Computed values

We ran GGA-PBEsol on Te substituting for As in K2Be2AsP [P-6m2] (1 in 4) (remark: doubtful: the moment doesn't fit the electron count, so bands are partly filled on this k-mesh) and found that its total spin moment ms of the cell is 0.555 μ_B and its maximum site-projected spin moment is 0.032 μ_B.
When Cu_Mg in magnesium oxide (MgO) [Fm3̄m] (1 of 16 replaced) is calculated with PBEsol+U, the total spin moment ms of the cell is 1 μ_B and the maximum site-projected spin moment is 0.540 μ_B.
We ran GGA-PBEsol on the (100) surface of GeZrO4 [Cmmm] (6.5 Å film) and found that its ionisation energy is 7.9 eV.
When the tetragonal silver indium selenide(110) surface (10.9 Å thick) is calculated with GGA-PBEsol, the electron affinity is 4.5 eV.
When the rutile hafnium oxide(001) surface [P4₂/mnm] (8.0 Å thick) is calculated with r²SCAN, the electron affinity is 1.6 eV. When HfO2 (phase not stated) is measured, the electron affinity is 2.5 eV.
We ran PBE+D3(BJ) on an atomically thin sheet of indium monotelluride (InTe) [P6̄m2] (3-layer stack) and found that its electron affinity is 4.1 eV.
We ran GGA-PBEsol on ordered In₀.₈Al₀.₂As [Cm] and found that its lattice constant a is 7.333 Å, its lattice parameter b is 4.272 Å, its unit cell dimension c is 17.52 Å, its mass density is 5.257 g/cm3, its mean nearest-neighbour (NN) spacing is 2.580 Å and its Al–neighbour distance averaged over the 4 closest atoms is 2.528 Å.
We ran GGA-PBEsol on a film, in (101) orientation, of NiFe (approximately 10 Å thick, {111} in cubic notation) and found that its vacuum work function is 5.0 eV.